Calculated properties

With harmonic transition-state theory on RPBE//rev-vdW-DF2, we obtain for the reaction Ru(C6H6)(tmm)* → Ru(cyclo[CCHCHCHCHCH])(tmm)* + H* on Ru(0001) precovered with 7.5 CO per nm² (1.59 nm² cell, tmm: trimethylenemethane) (remark: any barrier to entering the layer is left out; may be too fast, as any rise to the separated fragments isn't counted) a log10 of the reaction probability per collision from the gas (300 °C, if the layer doesn't block it) of -20.9.